Simulation summary

triclinic CsRbTe2O2F10 in P1 by r²SCAN → compression modulus 14 GPa
YPd2Ga in P63/mmc, (10-12) surface by GGA-PBEsol → surface energy γ 1.4 J m-2
CuInTiS3 in Cmcm by r²SCAN+rVV10 → shear modulus G 30 GPa, tensile modulus 75 GPa
triclinic CsCu3Co4Mn2O12 in P-1 by r²SCAN+U → largest {hkl} Wulff area fraction 61 %, surface energy weighted by Wulff facet area fractions 0.72 J m-2
Sc2SbSe in Pnma by r²SCAN → enthalpy of formation -1.5 eV/atom
orthorhombic NaAl3 in Cmcm by r²SCAN → enthalpy of formation 0.1 eV/atom
tetragonal Hf2TaSi2 in P4/mbm, (211) facet by GGA-PBEsol → surface energy γ 2.4 J m-2
rhombohedral Rb3Ac2AuS4 in R-3m, neutral sulfur vacancy defect, S-rich conditions by r²SCAN → defect formation energy 5.2 eV
tetragonal SnTe in I4/m by r²SCAN+rVV10 → surface energy weighted by Wulff facet area fractions 0.30 J m-2, largest {hkl} Wulff area fraction 34 %, flatness of the equilibrium crystal shape 1, elongation of the Wulff shape 1.37, Wulff crystal sphericity 0.93, 5 nm particle formation energy -0.144 eV/atom
cubic KBaScWO6 in F-43m, (110) facet by GGA-PBEsol → surface energy γ 1.1 J m-2
rhombohedral NaZnInSeS2 in R3m by r²SCAN → magnetic moment 0.0 Bohr magnetons per atom
Rh2Pd5Au6Hg2Cd12 in C2/m by r²SCAN → calculated density 12.60 g/cm^3, ΔE vs. competing phases 22 meV atom⁻¹, cohesive energy (E_coh) 2.71 eV/atom, DOS(E_F) 0.29 per eV per atom